First-principles data

According to r2SCAN shifted to the HSE06 gap, Cr1 S3 V1 [#148] has a real part of the refractive index at 589 nm with the electric field perpendicular to c of 3.79 and an index of refraction along c at a wavelength of 589 nm of 3.44.

At the r2SCAN+U level, Cd2PtPuO6 [C2/m] shows a Cd 4d orbital occupancy per atom of 9.9, a normalized first moment of the occupied Cd 4d projected density of states about EF of -7.72 eV, a Pt 5d orbital occupancy per atom of 8.0, a normalized first moment of the occupied Pt 5d projected density of states about EF of -2.60 eV, a Pu 6d orbital occupancy per atom of 1.6 and a normalized first moment of the occupied Pu 6d projected density of states about EF of -4.55 eV.

At the r2SCAN+rVV10 level, Ba1 Cu2 P2 Se6 [#2] shows a formation energy per atom of -0.55 eV atom⁻¹.

According to r2SCAN+rVV10, Cl2 H2 U1 [#166] has a saturation magnetization of 0.29 T.

At the r2SCAN+rVV10 level, Bi1 S4 U1 [#10] shows a conduction-band mass along the layers of 4.9 m_0, an electron effective mass for density of states calculations of 10 m_0, a Nc at 300 K of 7.9e+20 per cm³, a gap to the next-higher conduction band in the same spin channel of 0.06 eV, a m*_DOS,h of 22 m_0 and a valence band effective density of states Nv at 300 K of 2.6e+21 per cm³.

According to r2SCAN, Cr3Pt12In [P4/mmm] has a formation energy per atom of -0.36 eV atom⁻¹.

At the HSE06 level, Ca1 F6 Mn1 Rb2 [#225] shows a computed band gap of 5.25 eV.

At the HSE06 level, Li2Co(CO3)2 [P21/c] shows a computed band gap of 4.87 eV.

At the r2SCAN level, Cu2 In3 Y3 [#189] shows a real permittivity ε′ at 633 nm of -6.7 and an ε″(633 nm) of 16.

According to r2SCAN, Rh2Zn2Al7 [C2/m] has an average Bader volume per Rh atom of 30.3 Å^3, an average Bader volume per Zn atom of 16.9 Å^3 and an average Bader volume per Al atom of 9.9 Å^3.

At the r2SCAN level, Bi2 Nb4 Ni1 [#140] shows a Bi 6p orbital occupancy per atom of 3.4 and a normalized first moment of the occupied Bi 6p projected density of states about EF of -3.32 eV.

According to r2SCAN, Na3AlCr2Se6 [C2/m] has an energy above hull (E_hull) of 15 meV atom⁻¹, a cohesive energy per atom of 3.54 eV atom⁻¹ and a crystallographic density Dx of 4.49 g cm⁻³.